DFT results

CuRh3 [#221] by PBEsol => G_VRH 108.6 GPa, isotropic Young's modulus in the Voigt–Reuss–Hill (VRH) scheme 285.4 GPa, frequency of the highest optical mode at Γ in the computed cell 235.6 cm^-1, mixing energy relative to Rh and Cu in the Fm-3m structure 116.6 meV per atom, Voigt-Reuss-Hill Poisson ratio ν_VRH 0.314, polycrystalline longitudinal sound velocity 5.826 km/s
BaAlSiH [#156], ε_[0001] = -1.6%, uniaxial by PBEsol => G_VRH 42.54 GPa, isotropic Young's modulus in the Voigt–Reuss–Hill (VRH) scheme 101.5 GPa, elastic stiffness c11 138.8 GPa, elastic stiffness c12 33.08 GPa, elastic stiffness c13 29.90 GPa